Simulation summary

VOF3 (P2_1/c) / HISS / calculated band gap Eg: 6.37 eV
NbIr (P2_1/m), (001)-oriented surface, film thickness 4.9 Å / PBEsol / specific surface energy: 2.27 J m⁻²
In3Al3P2As4 (C222), S substituting for As, 25% S / r2SCAN / cell parameter a: 5.899 Å / b-axis length: 17.21 Å / lattice parameter c: 5.783 Å / average nearest-neighbor distance at the 4-coordinate dopant site: 2.545 Å / change in average atomic volume: -0.469 %
La3SnSb2 (Immm), neutral tin on the antimony site, supercell of 30 atoms / PBEsol / D(E) averaged from about 0.4 eV below to about 0.4 eV above EF: 0.668 states/eV per atom
Co2V2O7 (C2/m) / HSEsol / largest local magnetic moment (spin contribution): 2.692 Bohr magnetons
InAl3P2Sb2 (R3m), (11-20)-oriented surface, film thickness 6.3 Å / vdW-DF2 / E_vac − E_CBM: 4.92 eV
HgZn5Te6 (P-4m2), neutral Te vacancy (site 2 of 3), 24-atom cell, from the pure elements / r2SCAN / formation energy E_f: 3.03 eV
Mg2Al2Se5 (P-3m1), two-dimensional crystal, layer count 1 / HSE06+D3 / E_vac − E_CBM: 3.11 eV
Al2Ga3P2As3 (Cm) / WC / mh* (harmonic average over directions): 0.319 m₀
CaMgAuIn (C2/m), (110)-oriented surface, film thickness 12.4 Å / r2SCAN / average distance from each atom to its closest neighbor: 2.796 Å / extent of the slab's atomic coordinates along the surface normal: 11.13 Å / min. internuclear distance: 2.624 Å
chalcopyrite CdSiP2, tellurium on the silicon site, 1-in-10 replacement / BLYP (remark: doubtful: it includes the strain energy of another functional's geometry) / substitutional energy: 2.79 eV
AmCl3 (P6_3/m), (0001)-oriented surface, film thickness 4.1 Å / PBEsol / specific surface energy: 0.09 J m⁻²
Ge2BiGaTe5 (R3m), neutral germanium vacancy (site 2 of 2), supercell of 36 atoms / r2SCAN / D(E) averaged from about 0.4 eV below to about 0.4 eV above EF: 0.321 states/eV per atom
Y3Zn2Al3 (Cmcm), (010)-oriented surface, film thickness 10.5 Å / HSE06 / work function φ: 3.28 eV
LiZnBO3 (P-1), neutral lithium on the zinc site (3-fold site), supercell of 48 atoms / r2SCAN / average nearest-neighbor outward relaxation at the defect site: -0.027 Å / maximum displacement of a host atom from its unrelaxed position: 0.299 Å
Rb2CoI4 (P21/m) / evGW@r²SCAN / calculated maximum gap around the Fermi energy: 5.372 eV / calculated energy gap between occupied and unoccupied states: 5.372 eV